Calculated properties

crystal; space group; method; result
LiIrTeO6; P-31c; r2SCAN; "Ir 5d PDOS per atom integrated over occupied states 6.3; band center ε_5d − EF of occupied Ir states -4.43 eV; Te 5s PDOS per atom integrated over occupied states 0.8; band center ε_5s − EF of occupied Te states -10.35 eV; Te 5p PDOS per atom integrated over occupied states 1.3; band center ε_5p − EF of occupied Te states -6.64 eV"
Ba3Lu2O6; I4/mmm; GW (G0W0@r²SCAN); calculated Eg 4.1 eV
SrHI; P4/nmm; r²SCAN+rVV10; "Bader volume averaged over Sr sites 19.4 Å³; Bader volume averaged over H sites 12.1 Å³; Bader volume averaged over I sites 46.1 Å³"
SrMgRh; I4/mmm; r2SCAN; "volume-normalised absorption cross-section of a small spherical particle in water over 400–700 nm 26 μm²/μm³; volume-normalised absorption cross-section of a small spherical particle in water over 700–1350 nm 7.4 μm²/μm³"
Cs3CeBi2S6; C2/m; r²SCAN+rVV10; "effective mass of electrons at an angle of 6° to the crystallographic a axis 0.57 m0; electron effective mass along b 0.70 m0; me* (6° from c*) 4.8 m0"
Ca2AuP; R-3m; r²SCAN+rVV10; average electron effective mass 0.24 m0
Na2CuAs; Cmcm; HSE06; "calculated minimum direct band gap 1.38 eV; calculated fundamental gap including spin–orbit effects 1.28 eV"
Na2LiB5P2O14; P21/m; r2SCAN; "avg. Bader charge (Na) 0.91 e; avg. Bader charge (Li) 0.91 e; avg. Bader charge (B) 2.44 e; avg. Bader charge (P) 3.89 e; avg. Bader charge (O) -1.62 e"
Ag2CuAlTe4; I-4; r²SCAN+rVV10; formation enthalpy -0.2 eV/atom
MnCrNbTe4; Cm; r2SCAN; "avg. Bader charge (Mn) 0.94 e; avg. Bader charge (Cr) 1.00 e; avg. Bader charge (Nb) 1.19 e; avg. Bader charge (Te) -0.78 e"
GdAu2O4; C2/c; r2SCAN; spacing between the uppermost valence band and the next one of like spin 0.00 eV
Na5NiO2S; P4/mmm; r2SCAN; "electron effective mass mn* (density of states) 20 m0; effective conduction band density of states (300 K) 2.2e+21 cm^-3; E(next same-spin CB) − E(lowest CB) 0.33 eV; hole effective mass 30 m0; valence band DOS mass 14 m0; effective valence band density of states (300 K) 1.3e+21 cm^-3"
CoRh; Pmma; r2SCAN; "local magnetic moment on Co 2.18 Bohr magnetons; local magnetic moment on Rh 0.91 Bohr magnetons"
TlCuVCl5; C2/c; r²SCAN+U+rVV10; volume per atom 24 A^3/atom
NiSn2F6; P-3; r²SCAN+U+rVV10; formation enthalpy -2.3 eV/atom
Sr2RhAs2; C2/m; r²SCAN+rVV10; "Sr 4d partial density of states at the Fermi level per eV per Sr atom 0.30; Rh 4d partial density of states at the Fermi level per eV per Rh atom 0.87; As 4s partial density of states at the Fermi level per eV per As atom 0.022; As 4p partial density of states at the Fermi level per eV per As atom 0.47"